First-principles data

According to GGA-PBE, SnPb2CGe2 in P3m1, #156 has a heat of formation of 0.64 eV atom⁻¹.
According to r²SCAN, Sr2HfSiO6 in Fm-3m, #225 has a heat of formation of -3.38 eV atom⁻¹.
According to r²SCAN, yttrium niobate in Cmmm, #65 has a heat of formation of -3.35 eV atom⁻¹.
According to GGA-PBEsol, AlCu in Pmmn, #59 has a heat of formation of -0.15 eV atom⁻¹. Experimentally, AlCu (C2/m) has a formation enthalpy of -9.8 kcal/mol (298 K).
At the GGA-PBEsol level, Sr2RuNbO6 in I4/m shows a heat of formation of -2.56 eV atom⁻¹.
According to MACE-MPA-0 (machine-learned potential), ordered Ba0.5Ca0.5Ti0.5Zr0.5O3 in F-43m, #216 has a heat of formation of -3.25 eV atom⁻¹.
According to r²SCAN, WReO6 in Cmmm (remark: doubtful) has a heat of formation of -1.94 eV atom⁻¹.
At the r²SCAN level, BiScAlN3 in P3m1, #156 shows a heat of formation of -0.72 eV atom⁻¹.
According to optB88-vdW, MnPdCo2 in P4mm (remark: doubtful: it includes the strain energy of another functional's geometry) has a heat of formation of 0.06 eV atom⁻¹.
At the PET-OMAD-S (machine-learned potential) level, GaBN2 in P3m1 shows a heat of formation of -0.58 eV atom⁻¹.
At the RPBE level, ScCo6InN2 in P4/mmm (remark: doubtful: it includes the strain energy of another functional's geometry) shows a heat of formation of -0.07 eV atom⁻¹.
According to r²SCAN, PbHfSb2S2 in P4mm, #99 has a heat of formation of -0.61 eV atom⁻¹.
According to DFT-LDA, PbCaTi2O6 in P4/mmm, #123 has a heat of formation of -3.04 eV atom⁻¹.
At the PBE+U level, Y4Mn9O17 in P1, #1 shows a heat of formation of -2.65 eV atom⁻¹.
According to GGA-PBE, Ga5AlSb6 in Cm, #8 has a heat of formation of -0.15 eV atom⁻¹.
At the r²SCAN level, NaLaZr2O6 in Amm2, #38 (remark: doubtful) shows a heat of formation of -3.49 eV atom⁻¹.